Calculated properties

formula; theory; spacing [Å]
Pd(001)/BaO-terminated BaZrO₃(001); r²SCAN+rVV10; 2.37
Sn(100)/rock salt-type TaN(110); r²SCAN+rVV10; 2.12
Ru(0001) on In2O3(01−12) (corundum structure); r²SCAN+rVV10; 1.92
Rh(001)/β-gallia-type Al₂O₃(100); r²SCAN+rVV10; 2.30
V(110)/BeO(11−20); r²SCAN+rVV10; 2.03
Ta(110)/polar orthorhombic hafnia-type HfO₂(110); r²SCAN+rVV10; 1.65
Y(0001) on CaF2(111) (fluorite structure); r²SCAN+rVV10; 2.30
Ta(110)/ZrO2-terminated BaZrO₃(001); r²SCAN+rVV10; 2.10
Ir(001)/Zr-terminated SrZrO₃(010); r²SCAN+rVV10; 2.07
TiN(001)/Zr-terminated SrZrO₃(010); r²SCAN+rVV10; 2.11
Ta(110) on ZrO2(−111) (baddeleyite structure); r²SCAN+rVV10; 1.41
TiAl(101)/corundum-type Al₂O₃(0001); r²SCAN+rVV10; 2.12
TiN(001)/ZrO2-terminated BaZrO₃(001); r²SCAN+rVV10; 2.23
Pt(001) on Nb2O5(110) (B-type pentoxide structure); r²SCAN+rVV10; 2.10
Ir(001) on CaSnO3(001) (orthorhombic perovskite structure); r²SCAN+rVV10; 1.42